Calculated properties

Task: estimate the r²SCAN result for H_i–V_O in ordered Hf0.5Zr0.5O2 (Pc) (polar orthorhombic phase, Hf and Zr in alternate (001) planes, charge -3, on the O site with 2 Zr at 2.04 to 2.16 Å and 1 Hf at 2.13 Å) (remark: such values missed their lab check, which had only other elements; the frozen core may make Hf's shifts 10 to 20% too large).
Answer: initial-state Hf 4f core-level binding energy shift relative to the pristine crystal for an atom 2.1 Å from the defect center -0.28 eV, initial-state Hf 4f core-level binding energy shift relative to the pristine crystal for an atom 3.1 Å from the defect center -0.44 eV and initial-state Hf 4f core-level binding energy shift relative to the pristine crystal for an atom 3.7 Å from the defect center -0.97 eV

Q: What does PBEsol give for polar Pca2₁ HfO2 containing Ga on 18.8% of cation sites together with compensating O-site vacancies on 4.69% of O sites (stress-free, one quasi-random Hf26Ga6O61 cell) (remark: not checked against measurements)?
A: The lattice parameter a is 5.203 Å, the cell parameter b is 4.993 Å and the cell parameter c is 5.038 Å.

Q: What does rev-vdW-DF2 give for the elementary step acac* + NH3* -> Hacac* + NH2* on the Rh(211) surface (Hacac: acetylacetone (enol), acac: acetylacetonate)?
A: The stretched N-H bond length in the TS geometry (bond breaking) is 1.46 Å, the r(O···H) of the newly forming bond in the transition structure is 1.13 Å, the ν‡ (magnitude of the imaginary frequency, fixed slab) is 946 cm-1, the transition-state net Bader charge of the adsorbate is -0.61 e and the zero-point energy contribution to the forward activation barrier is -0.15 eV.

Q: What does r²SCAN give for an O atom (bonded to 2 In and 1 Ga; 3.04 Å from the defect) at an O vacancy (charge 0; the missing O was bonded to 1 In, 1 Ga and 1 Zn; nearest metals Ga at 1.5 Å, In at 1.9 Å, Zn at 2.2 Å, Ga at 3.3 Å and Ga at 3.4 Å) in low-density amorphous structure of InGaZnO4 at 4.75 grams per cubic centimetre (remark: not checked against measurements; a learned potential made the glass; with the core hole its sign may differ)?
A: The O 1s BE shift (initial state only) vs. mean O BE of the defect-free film is -0.34 eV and the initial-state oxygen 1s core-electron binding energy minus that of the same atom without the defect is -0.03 eV.

Q: What does r2SCAN on HSE06 geometries give for V_In–F_O in bixbyite In2O3 (Ia-3) (charge -1, spin 1/2, on the In site with 6 O at a mean 2.19 Å, about C1 symmetry, nucleus: In with 6 O at 2.11 to 2.27 Å, 2.27 Å from the atom with the most spin) (remark: this charge is never the stable one; the sign means little, as η is near 1)?
A: The indium-115 quadrupole coupling constant eQV_zz/h is -186 MHz.

Task: estimate the transition-state theory on HSE06-D3(BJ)//r2SCAN+rVV10 result for the etch step (*O)3Si(OH) + HF(g) → (*O)2SiF(OH) + *OH (HF breaking the Si-O back bond, with a neighbouring group of the surface as the proton's relay) on amorphous SiO2 with a surface concentration of 1.4 free –OH sites/nm² (at the Si that starts bonded to O at 1.62, O at 1.63, O at 1.65 and O at 1.66 Å, whose 1.63 Å bond breaks, 1.45 nm² cell) (remark: r2SCAN+rVV10 missed its lab check on barriers; one patch of a glass that a learned potential made; one site of one small amorphous model; other bonds change too; the surface is metastable, as it has a lower form).
Answer: log base 10 of the number of barrier crossings per second per open site from the gas at 25 °C and 1 Torr -16.1, log base 10 of the number of barrier crossings per second per open site from the gas at 250 °C and 1 Torr -8.3, log base 10 of the number of barrier crossings per second per open site from the gas at 600 °C and 1 Torr -4.1, log10 of the rate constant in s⁻¹ for reaction from the adsorbed state at 25 °C -11.5, log10 of the rate constant in s⁻¹ for reaction from the adsorbed state at 250 °C -1.4 and log10 of the rate constant in s⁻¹ for reaction from the adsorbed state at 600 °C 3.8

Task: estimate the LDA result for polar Pca2₁ Hf0.5Zr0.5O2 containing Ga on 6.25% of cation sites together with compensating O-site vacancies on 1.56% of O sites ((111) film at 0% biaxial strain, one quasi-random Hf15Zr15Ga2O63 cell, uniform polarization reversal through the tetragonal structure) (remark: not checked against measurements; the tetragonal structure is distorted).
Answer: polarization switching barrier 44.5 meV per formula unit, E_reversed − E_initial (dopants fixed in place) 36.3 meV per formula unit and spontaneous polarization Ps (half the switched charge along c) 48.0 μC/cm2

Q: What does harmonic transition-state theory on r2SCAN+rVV10//rev-vdW-DF2 give for the reaction Ru(C2H5)Cp(CO)2* → Ru(cyclo[CCHCHCHCH])(C2H5)(CO)2* + H* on Ru(0001) precovered with 1.9 (Cp) per nm² (1.59 nm² cell) (remark: the same calculation in rev-vdW-DF2 missed its lab check on clean surfaces' barriers; may be too fast, as any rise to the separated fragments isn't counted)?
A: The 200 °C forward rate constant, log10(k/s⁻¹) is 11.6, the 300 °C forward rate constant, log10(k/s⁻¹) is 11.8, the 400 °C forward rate constant, log10(k/s⁻¹) is 11.9 and the log10 of the probability of reaction per impinging gas molecule at 300 °C, provided the layer does not block it is 0.0.

Q: What does r2SCAN+rVV10//rev-vdW-DF2 give for the reaction AlH2(N(CH3)3)* → AlH(N(CH3)3)* + H* on Al-terminated γ-TiAl(110) (remark: the same calculation in rev-vdW-DF2 missed its lab check; the slab's lower magnetic state isn't used)?
A: The barrier height from the adsorbed reactant to the transition state is 0.18 eV.

Q: What does transition-state theory with Eckart tunneling on PW6B95-D3(BJ)//ωB97X-D3(BJ) give for the ligand redistribution MoCl5(g) + Zn(C2H5)2(g) → Mo(C2H5)Cl4(g) + Zn(C2H5)Cl(g) (remark: not checked against measurements; overstated, as the saddle lies below the reactants)?
A: The log₁₀[k∞(100 °C)/(cm³ molec⁻¹ s⁻¹)] is -12.5, the log₁₀[k∞(200 °C)/(cm³ molec⁻¹ s⁻¹)] is -13.3, the log₁₀[k∞(300 °C)/(cm³ molec⁻¹ s⁻¹)] is -13.7 and the log₁₀[k∞(400 °C)/(cm³ molec⁻¹ s⁻¹)] is -14.1.

Task: estimate the r2SCAN-D4/SMD//B3LYP-D4 result for the aqueous oxidation of the Si-Si bond of Si(OSiH3)(SiH3)2-SiH3 (a cluster model of silicon under its native oxide) by H2O2 (3 further explicit waters, etchant at 1 mol/L, multistep oxidation) (remark: this method missed its lab check).
Answer: overall free-energy barrier ΔG‡ (25 °C, largest climb from the reactants or any earlier minimum) 72.2 kJ mol⁻¹ and log10 k (Eyring, per bond, k in s⁻¹, 25 °C, 1 M etchant) 0.2

Task: estimate the rev-vdW-DF2 result for Cl–H bond scission of HCl* to Cl* + H* over the Al/Ir termination of IrAl(110) (remark: this method missed its lab check; the saddle is mainly another motion than the bond's breaking).
Answer: barrier height from the adsorbed reactant to the transition state 0.05 eV and ETS relative to the gas-phase reactant -0.22 eV

Task: estimate the DD-RSH-CAM result for the point defect W_Zr in polar orthorhombic ZrO2 (remark: spin-orbit coupling matters here, and is left out; less sure for a partly filled d or f shell).
Answer: (-3/-1) transition level above the valence band 5.73 eV and (-3/-1) transition level below the conduction band 0.74 eV

Task: estimate the RPBE//rev-vdW-DF2 result for the reaction SiH2N(CH3)2* → SiHN(CH3)2* + H* on W(110) (remark: not checked against measurements).
Answer: ΔEr (each adsorbed species calculated separately) -0.25 eV

Q: What does r2SCAN + Landauer transport give for S substituting for Ni at the Σ5 (210)[001] symmetric tilt grain boundary in CsCl-type NiAl (1.36 solute atoms per nm²) (remark: this method missed its lab check on pure metals' clean boundaries; may not be converged)?
A: The impurity-induced excess boundary resistance (resistance × area) is 0.24 fΩ m², the AR is 1.06 fΩ m², the mean electron reflectivity is 51.8 % and the G/A (Landauer) is 0.4902 ×10¹⁵ S/m².

Task: estimate the HSE06 result for tetragonal ZrO2 in P42/nmc with La at 6.25% of the cation sites, compensating O vacancies at 1.56% and non-compensating O vacancies at 1.56% of the O sites (stress-free, one quasi-random Zr30La2O62 cell) (remark: the same calculation in r2SCAN+rVV10 missed its lab check; the tetragonal cell is distorted, and is tetragonal only on average).
Answer: mean static dielectric constant at fixed strain 51.0, smallest eigenvalue of the static εr tensor at zero strain change 21.5, intermediate principal static dielectric constant at constant strain 51.0 and ε_max^S (static, largest principal value) 80.7